orthorhombic LaPtSi2 (lanthanum platinum silicide) (space group Cmcm) (relaxed using the r2SCAN functional, c the shortest axis and b the longest) was studied in r²SCAN with spin–orbit coupling, where its Sharvin conductance per unit area through the (001) plane equals 0.459 ×10¹⁵ S/m², its Sharvin conductance per unit area through the (100) plane equals 0.457 ×10¹⁵ S/m², its Sharvin conductance per unit area through the (010) plane equals 0.271 ×10¹⁵ S/m², its Sharvin conductance per unit area through the (110) plane equals 0.451 ×10¹⁵ S/m², its Sharvin conductance per unit area through the (101) plane equals 0.453 ×10¹⁵ S/m² and its Sharvin conductance per unit area through the (011) plane equals 0.455 ×10¹⁵ S/m². Na2HgPb (space group Cmcm) (r2SCAN structure, axes c < b < a) was studied in DFT (r2SCAN), where its Sharvin conductance per unit area through the (111) plane equals 0.141 ×10¹⁵ S/m². Within r²SCAN with spin–orbit coupling, orthorhombic WAlB (tungsten aluminum boride) (space group Cmcm) (remark: not checked against measurements) is found to have a Sharvin conductance per unit area through the (001) plane of 0.278 ×10¹⁵ S/m², a Sharvin conductance per unit area through the (100) plane of 0.394 ×10¹⁵ S/m², a Sharvin conductance per unit area through the (010) plane of 0.173 ×10¹⁵ S/m², a Sharvin conductance per unit area through the (110) plane of 0.386 ×10¹⁵ S/m², a Sharvin conductance per unit area through the (101) plane of 0.341 ×10¹⁵ S/m² and a Sharvin conductance per unit area through the (011) plane of 0.274 ×10¹⁵ S/m². fcc K (r²SCAN geometry) was studied in hybrid DFT (HSE06), where its Sharvin conductance per unit area through the (001) plane equals 0.326 ×10¹⁵ S/m², its Sharvin conductance per unit area through the (110) plane equals 0.327 ×10¹⁵ S/m² and its Sharvin conductance per unit area through the (111) plane equals 0.326 ×10¹⁵ S/m². orthorhombic NbNiB2 (niobium nickel boride) (space group Pnma) (geometry optimized at the r²SCAN level, axis convention b < a < c) was studied in r²SCAN with spin–orbit coupling, where its Sharvin conductance per unit area through the (001) plane equals 0.195 ×10¹⁵ S/m², its Sharvin conductance per unit area through the (100) plane equals 0.428 ×10¹⁵ S/m², its Sharvin conductance per unit area through the (010) plane equals 0.358 ×10¹⁵ S/m², its Sharvin conductance per unit area through the (110) plane equals 0.349 ×10¹⁵ S/m², its Sharvin conductance per unit area through the (101) plane equals 0.370 ×10¹⁵ S/m² and its Sharvin conductance per unit area through the (011) plane equals 0.341 ×10¹⁵ S/m². orthorhombic HfCoAs (hafnium cobalt arsenide) (space group Pnma) (geometry optimized at the r²SCAN level, axis convention b < a < c) was studied in LAK (remark: its Fermi surface is small, so slight doping could change this greatly), where its Sharvin conductance per unit area through the (001) plane equals 0.0360 ×10¹⁵ S/m², its Sharvin conductance per unit area through the (100) plane equals 0.0309 ×10¹⁵ S/m², its Sharvin conductance per unit area through the (010) plane equals 0.0514 ×10¹⁵ S/m², its Sharvin conductance per unit area through the (110) plane equals 0.0476 ×10¹⁵ S/m², its Sharvin conductance per unit area through the (101) plane equals 0.0363 ×10¹⁵ S/m² and its Sharvin conductance per unit area through the (011) plane equals 0.0490 ×10¹⁵ S/m². Within hybrid DFT (HSE06), orthorhombic Pd-In compound Pd5In3 (space group Pbam) (relaxed using the r2SCAN functional, c the shortest axis and b the longest) is found to have a Sharvin conductance per unit area through the (001) plane of 0.491 ×10¹⁵ S/m², a Sharvin conductance per unit area through the (100) plane of 0.462 ×10¹⁵ S/m², a Sharvin conductance per unit area through the (010) plane of 0.458 ×10¹⁵ S/m², a Sharvin conductance per unit area through the (110) plane of 0.446 ×10¹⁵ S/m², a Sharvin conductance per unit area through the (101) plane of 0.481 ×10¹⁵ S/m² and a Sharvin conductance per unit area through the (011) plane of 0.493 ×10¹⁵ S/m². NaZnSb (space group P4/nmm) (r2SCAN structure) was studied in r²SCAN with spin–orbit coupling (remark: its Fermi surface is small, so slight doping could change this greatly; it has a gap, or nearly one, in some functional, so may be no metal), where its Sharvin conductance per unit area through the (001) plane equals 0.0159 ×10¹⁵ S/m², its Sharvin conductance per unit area through the (100) plane equals 0.0581 ×10¹⁵ S/m², its Sharvin conductance per unit area through the (110) plane equals 0.0572 ×10¹⁵ S/m², its Sharvin conductance per unit area through the (101) plane equals 0.0508 ×10¹⁵ S/m² and its Sharvin conductance per unit area through the (111) plane equals 0.0536 ×10¹⁵ S/m². rhombohedral TlS (thallium sulfide) (space group R-3m) (r²SCAN geometry) was studied in DFT (r2SCAN) (remark: without dispersion, so weakly bound layers or chains may lie too far apart; its Fermi surface is small, so slight doping could change this greatly; it has a gap, or nearly one, in some functional, so may be no metal), where its Sharvin conductance per unit area through the (0001) plane equals 0.0363 ×10¹⁵ S/m², its Sharvin conductance per unit area through the (10-10) plane equals 0.0159 ×10¹⁵ S/m², its Sharvin conductance per unit area through the (11-20) plane equals 0.0157 ×10¹⁵ S/m² and its Sharvin conductance per unit area through the (10-11) plane equals 0.0166 ×10¹⁵ S/m². WC-type TaN was studied in hybrid DFT (HSE06) (remark: not checked against measurements), where its Sharvin conductance per unit area through the (0001) plane equals 0.0177 ×10¹⁵ S/m², its Sharvin conductance per unit area through the (10-10) plane equals 0.0283 ×10¹⁵ S/m², its Sharvin conductance per unit area through the (11-20) plane equals 0.0283 ×10¹⁵ S/m², its Sharvin conductance per unit area through the (10-11) plane equals 0.0244 ×10¹⁵ S/m² and its orientation-averaged ballistic conductance per unit area equals 0.0252 ×10¹⁵ S/m². Within DFT (PBEsol), ScNiB4 (space group Pbam) (r2SCAN structure, axes c < a < b) is found to have a Sharvin conductance per unit area through the (001) plane of 0.575 ×10¹⁵ S/m², a Sharvin conductance per unit area through the (100) plane of 0.435 ×10¹⁵ S/m², a Sharvin conductance per unit area through the (010) plane of 0.306 ×10¹⁵ S/m², a Sharvin conductance per unit area through the (110) plane of 0.406 ×10¹⁵ S/m², a Sharvin conductance per unit area through the (101) plane of 0.548 ×10¹⁵ S/m² and a Sharvin conductance per unit area through the (011) plane of 0.563 ×10¹⁵ S/m². tetragonal Nb-Rh compound NbRh (space group P4/mmm) (r²SCAN geometry) was studied in DFT (r2SCAN) (remark: the lattice has imaginary phonons at 295 K in one or more functionals), where its Sharvin conductance per unit area through the (001) plane equals 1.17 ×10¹⁵ S/m², its Sharvin conductance per unit area through the (100) plane equals 1.18 ×10¹⁵ S/m², its Sharvin conductance per unit area through the (110) plane equals 1.28 ×10¹⁵ S/m², its Sharvin conductance per unit area through the (101) plane equals 1.31 ×10¹⁵ S/m² and its Sharvin conductance per unit area through the (111) plane equals 1.33 ×10¹⁵ S/m². Ni3Sb (space group Pmmn) (with the a axis shorter than b) was studied in DFT (PBEsol) (remark: not checked against measurements), where its Sharvin conductance per unit area through the (111) plane equals 0.889 ×10¹⁵ S/m² and its orientation-averaged ballistic conductance per unit area equals 0.862 ×10¹⁵ S/m². Within r²SCAN with spin–orbit coupling, rhombohedral Zr2Al4C5 (zirconium aluminum carbide) (space group R-3m) (r²SCAN geometry) is found to have a Sharvin conductance per unit area through the (0001) plane of 0.0969 ×10¹⁵ S/m², a Sharvin conductance per unit area through the (10-10) plane of 0.220 ×10¹⁵ S/m², a Sharvin conductance per unit area through the (11-20) plane of 0.223 ×10¹⁵ S/m² and a Sharvin conductance per unit area through the (10-11) plane of 0.220 ×10¹⁵ S/m². L12 YIn3 was studied in RPBE (remark: not checked against measurements), where its Sharvin conductance per unit area through the (001) plane equals 0.641 ×10¹⁵ S/m², its Sharvin conductance per unit area through the (110) plane equals 0.640 ×10¹⁵ S/m², its Sharvin conductance per unit area through the (111) plane equals 0.630 ×10¹⁵ S/m² and its orientation-averaged ballistic conductance per unit area equals 0.642 ×10¹⁵ S/m². C49 HfSi2 (space group Cmcm) (r2SCAN structure, axes c < a < b) was studied in DFT (r2SCAN), where its Sharvin conductance per unit area through the (001) plane equals 0.409 ×10¹⁵ S/m², its Sharvin conductance per unit area through the (100) plane equals 0.356 ×10¹⁵ S/m², its Sharvin conductance per unit area through the (010) plane equals 0.221 ×10¹⁵ S/m², its Sharvin conductance per unit area through the (110) plane equals 0.351 ×10¹⁵ S/m², its Sharvin conductance per unit area through the (101) plane equals 0.379 ×10¹⁵ S/m² and its Sharvin conductance per unit area through the (011) plane equals 0.402 ×10¹⁵ S/m². Within DFT (PBEsol), tetragonal Ca-In compound CaIn (space group I4/mmm) (r²SCAN geometry) is found to have a Sharvin conductance per unit area through the (001) plane of 0.501 ×10¹⁵ S/m², a Sharvin conductance per unit area through the (100) plane of 0.234 ×10¹⁵ S/m², a Sharvin conductance per unit area through the (110) plane of 0.253 ×10¹⁵ S/m², a Sharvin conductance per unit area through the (101) plane of 0.419 ×10¹⁵ S/m² and a Sharvin conductance per unit area through the (111) plane of 0.383 ×10¹⁵ S/m². hexagonal ZrBeSi (zirconium beryllium silicide) (space group P63/mmc) (r²SCAN geometry) was studied in hybrid DFT (HSE06), where its Sharvin conductance per unit area through the (0001) plane equals 0.172 ×10¹⁵ S/m², its Sharvin conductance per unit area through the (10-10) plane equals 0.165 ×10¹⁵ S/m², its Sharvin conductance per unit area through the (11-20) plane equals 0.163 ×10¹⁵ S/m² and its Sharvin conductance per unit area through the (10-11) plane equals 0.167 ×10¹⁵ S/m². orthorhombic NbPSe (space group Immm) (r²SCAN geometry, a < b < c setting) was studied in DFT (PBEsol), where its Sharvin conductance per unit area through the (001) plane equals 0.270 ×10¹⁵ S/m², its Sharvin conductance per unit area through the (100) plane equals 0.357 ×10¹⁵ S/m², its Sharvin conductance per unit area through the (010) plane equals 0.355 ×10¹⁵ S/m², its Sharvin conductance per unit area through the (110) plane equals 0.388 ×10¹⁵ S/m², its Sharvin conductance per unit area through the (101) plane equals 0.352 ×10¹⁵ S/m² and its Sharvin conductance per unit area through the (011) plane equals 0.354 ×10¹⁵ S/m². A15 Mo3Sn was studied in DFT (r2SCAN) (remark: not checked against measurements), where its Sharvin conductance per unit area through the (001) plane equals 0.774 ×10¹⁵ S/m², its Sharvin conductance per unit area through the (110) plane equals 0.755 ×10¹⁵ S/m², its Sharvin conductance per unit area through the (111) plane equals 0.754 ×10¹⁵ S/m² and its orientation-averaged ballistic conductance per unit area equals 0.762 ×10¹⁵ S/m². Within RPBE, rock-salt TiC (space group Fm-3m) (remark: not checked against measurements) is found to have a Sharvin conductance per unit area through the (001) plane of 0.302 ×10¹⁵ S/m², a Sharvin conductance per unit area through the (110) plane of 0.318 ×10¹⁵ S/m², a Sharvin conductance per unit area through the (111) plane of 0.330 ×10¹⁵ S/m² and an orientation-averaged ballistic conductance per unit area of 0.320 ×10¹⁵ S/m². orthorhombic Pd-Al compound Pd5Al3 (space group Pbam) (relaxed using the r2SCAN functional, c the shortest axis and b the longest) was studied in DFT (PBEsol), where its Sharvin conductance per unit area through the (111) plane equals 0.435 ×10¹⁵ S/m². Within LAK, cubic Cs (space group Im-3m) (r²SCAN geometry) is found to have a Sharvin conductance per unit area through the (001) plane of 0.242 ×10¹⁵ S/m², a Sharvin conductance per unit area through the (110) plane of 0.236 ×10¹⁵ S/m² and a Sharvin conductance per unit area through the (111) plane of 0.242 ×10¹⁵ S/m². Within DFT (PBEsol), orthorhombic Ba (space group Cmcm) (at the r2SCAN equilibrium geometry, lattice constants ordered a < c < b) (remark: the structure isn't fully relaxed; the lattice has imaginary phonons at 295 K in one or more functionals) is found to have a Sharvin conductance per unit area through the (111) plane of 0.236 ×10¹⁵ S/m². Within DFT (r2SCAN), orthorhombic Zr3As2 (zirconium arsenide) (space group Pnma) (relaxed using the r2SCAN functional, b the shortest axis and a the longest) is found to have a Sharvin conductance per unit area through the (001) plane of 0.259 ×10¹⁵ S/m², a Sharvin conductance per unit area through the (100) plane of 0.230 ×10¹⁵ S/m², a Sharvin conductance per unit area through the (010) plane of 0.204 ×10¹⁵ S/m², a Sharvin conductance per unit area through the (110) plane of 0.208 ×10¹⁵ S/m², a Sharvin conductance per unit area through the (101) plane of 0.257 ×10¹⁵ S/m² and a Sharvin conductance per unit area through the (011) plane of 0.215 ×10¹⁵ S/m². filled Re3B-type V3PN was studied in hybrid DFT (HSE06) (remark: not checked against measurements; this method has a lower state, which isn't used), where its Sharvin conductance per unit area through the (001) plane equals 0.520 ×10¹⁵ S/m², its Sharvin conductance per unit area through the (100) plane equals 0.644 ×10¹⁵ S/m², its Sharvin conductance per unit area through the (010) plane equals 0.429 ×10¹⁵ S/m², its Sharvin conductance per unit area through the (110) plane equals 0.622 ×10¹⁵ S/m², its Sharvin conductance per unit area through the (101) plane equals 0.620 ×10¹⁵ S/m² and its Sharvin conductance per unit area through the (011) plane equals 0.499 ×10¹⁵ S/m². orthorhombic Sc-Ni-Ga compound ScNiGa2 (space group Cmcm) (at the r2SCAN equilibrium geometry, lattice constants ordered a < c < b) was studied in r²SCAN with spin–orbit coupling, where its Sharvin conductance per unit area through the (111) plane equals 0.537 ×10¹⁵ S/m². NiAs-type ScTe (r²SCAN geometry) was studied in hybrid DFT (HSE06) (remark: without dispersion, so weakly bound layers or chains may lie too far apart), where its Sharvin conductance per unit area through the (0001) plane equals 0.503 ×10¹⁵ S/m², its Sharvin conductance per unit area through the (10-10) plane equals 0.273 ×10¹⁵ S/m², its Sharvin conductance per unit area through the (11-20) plane equals 0.288 ×10¹⁵ S/m² and its Sharvin conductance per unit area through the (10-11) plane equals 0.340 ×10¹⁵ S/m². Within hybrid DFT (HSE06), rhombohedral Rh3InPbS2 (rhodium indium lead sulfide) (space group R-3m) (r²SCAN geometry) is found to have a Sharvin conductance per unit area through the (0001) plane of 0.0694 ×10¹⁵ S/m², a Sharvin conductance per unit area through the (10-10) plane of 0.131 ×10¹⁵ S/m², a Sharvin conductance per unit area through the (11-20) plane of 0.130 ×10¹⁵ S/m² and a Sharvin conductance per unit area through the (10-11) plane of 0.127 ×10¹⁵ S/m². CaHg2 (space group P6/mmm) (r2SCAN structure) was studied in LAK, where its Sharvin conductance per unit area through the (0001) plane equals 0.473 ×10¹⁵ S/m², its Sharvin conductance per unit area through the (10-10) plane equals 0.428 ×10¹⁵ S/m², its Sharvin conductance per unit area through the (11-20) plane equals 0.438 ×10¹⁵ S/m² and its Sharvin conductance per unit area through the (10-11) plane equals 0.493 ×10¹⁵ S/m². cubic Lu-Ru compound LuRu (space group Pm-3m) was studied in DFT (PBEsol) (remark: not checked against measurements), where its Sharvin conductance per unit area through the (001) plane equals 1.07 ×10¹⁵ S/m², its Sharvin conductance per unit area through the (110) plane equals 1.17 ×10¹⁵ S/m², its Sharvin conductance per unit area through the (111) plane equals 1.18 ×10¹⁵ S/m² and its orientation-averaged ballistic conductance per unit area equals 1.15 ×10¹⁵ S/m². B2 TiRh (space group Pm-3m) (r2SCAN structure) was studied in DFT (PBEsol) (remark: the lattice has imaginary phonons at 295 K in one or more functionals), where its Sharvin conductance per unit area through the (001) plane equals 1.39 ×10¹⁵ S/m², its Sharvin conductance per unit area through the (110) plane equals 1.41 ×10¹⁵ S/m² and its Sharvin conductance per unit area through the (111) plane equals 1.42 ×10¹⁵ S/m².